SiI(CH3)3 adsorbed on Mo(110) by rev-vdW-DF2 (remark: this method missed its lab check) => ΔE$_{ads}$ (negative for stable adsorption) -1.13 eV, ΔE$_f$ [CH$_4$(g)/SiH$_4$(g)/HI(g)/H$_2$(g) reference] -1.34 eV
the gas-phase reaction Ru(C2H5)Cp(CO) + Si(OH)3(Si(OH)3) → Ru(Si(OH)3)2(C2H5)Cp(CO), second reactant: a molecular model of an oxygen vacancy, which is an Si-Si bond; surface modeled: silica by ωB97X-D3(BJ) => Hirshfeld charge on Ru in the product 0.26 e
SnO2 (P42/mnm) with Se on 2.08% of the O sites (1.1×10²¹ cm⁻³), periodic array of neutral dopants, at the undoped r2SCAN lattice, site symmetry m, no spin-orbit coupling by TASK on r2SCAN geometries (remark: not checked against measurements; another form is close in energy, and other methods may prefer it) => theoretical mean energy of the second-lowest Se p level in the gap (above the valence band edge) 0.710 eV, theoretical bottom of the second-lowest Se p level in the gap (above the valence band edge) 0.690 eV, theoretical top of the second-lowest Se p level in the gap (above the valence band edge) 0.740 eV, filling of the second-lowest Se p level in the gap 100 %, share on Se of the second-lowest Se p level in the gap 45 %
amorphous HfO2 with 6.7 OH per nm², MoO2Cl2 adsorbed on a full inhibitor layer of butylphosphonic acid (bound by BuPO3H2 + OH* → PC4H10O3* + H2O; 3.3 per nm²), less one molecule per cell,, 1.19 nm² cell, gas at 10 Pa by transition-state theory on optB88-vdW//r2SCAN+rVV10 (remark: not checked against measurements; one patch of a glass that a learned potential made; with estimated vibrations) => log10(θ) at adsorption-desorption equilibrium for the intact molecule, 400 °C, reactions ignored -6.5
N on O's site in amorphous In-Ga oxide (In:Ga = 2:1), at an O site originally bonded to In at 2.12 Å, In at 2.15 Å, In at 2.24 Å, In at 2.26 Å, Fermi level at the conduction band minimum, against ½N2 and ½O2 by HISS (remark: a learned potential made the glass; not checked against measurements, and a related check on crystals missed; a single hole may be bound too weakly; one site in one model) => formation energy in charge state 0 4.52 eV
bare Rh(111) slab, O atom (bonded to C, and to 2 Rh of the surface) of intact adsorbed HCHO, at a coverage of 1.01/nm² by r2SCAN ΔSCF on r2SCAN+rVV10 geometries => O 1s BE (vs. E$_F$, one-point calibration to experiment) 530.46 eV
reaction in which HF cleaves the Ge–N bond of Ge(OH)$_3$-NHGe(OH)$_3$, a model fragment of an oxidised germanium nitride surface, in an aqueous medium, extra explicit waters: 3, etchant: 1 M, mechanism: associative by ωB97M-V/SMD//B3LYP-D4 (remark: this method missed its lab check; the change with temperature is unreliable) => Gibbs free energy barrier at 80 °C (largest rise from the reactants or any preceding minimum) 37.3 kJ/mol, log10(k$_{Eyring}$/s⁻¹) per bond at 80 °C with 1 mol/L etchant 7.4
gas-phase reaction Sn(tBu)(NMe2)3 + H2O → Sn(NMe2)3(OH) + isobutane by transition-state theory on CCSD(T)//PBE0-D3(BJ) (remark: not checked against measurements; the barrier from the reactants' complex may be much higher) => log10(k′/s⁻¹), with k′ the pseudo-first-order rate constant at 100 Pa co-reactant and 200 °C -15.8, log10(k′/s⁻¹), with k′ the pseudo-first-order rate constant at 100 Pa co-reactant and 300 °C -12.7, log10(k′/s⁻¹), with k′ the pseudo-first-order rate constant at 100 Pa co-reactant and 400 °C -10.4
CH$_3$NC(CH$_3$)NCH$_2$/CoSi(100) with mixed Co/Si termination by optB88-vdW//rev-vdW-DF2 (remark: the same calculation in rev-vdW-DF2 missed its lab check on binding energies) => adsorption Gibbs free energy ΔG$_{ads}$(T, p) at T = 200 °C and p = 10 Pa, harmonic approximation -1.60 eV, adsorption Gibbs free energy ΔG$_{ads}$(T, p) at T = 300 °C and p = 10 Pa, harmonic approximation -1.29 eV, adsorption Gibbs free energy ΔG$_{ads}$(T, p) at T = 400 °C and p = 10 Pa, harmonic approximation -0.98 eV
bare TiN(100) surface, reaction MoOCl4 → MoOCl3* + Cl* at a full inhibitor layer of butanal (bound by butanal → C4H7O* + ½ H2; 5.6 per nm²), less one molecule per cell,, A = 1.78 nm² per cell by rev-vdW-DF2//r2SCAN+rVV10 (remark: not checked against measurements; other bonds change too) => ΔE, separated reactants → adsorbed products -2.40 eV
amorphous InGaZnO4 (cooled at 270 K/ps), In atom (bonded to 4 O at 2.02 to 2.08 Å), defect-free, quenched sample 7 by r2SCAN with semicore states (remark: such values missed their lab check, which had only other elements; a learned potential made the glass) => QCC C_Q for In-115 240 MHz
reaction Ir(EtCp)(cod)* → Ir(cod)* + (EtCp)* on Ir(111) precovered with 5.0 O per nm², 1.61 nm² cell, cod: 1,5-cyclooctadiene by optB88-vdW//rev-vdW-DF2 (remark: the same calculation in rev-vdW-DF2 missed its lab check on clean surfaces' barriers; any barrier to entering the layer is left out; the saddle is mainly another motion than the bond's breaking) => apparent activation energy relative to the gas-phase reactant -0.72 eV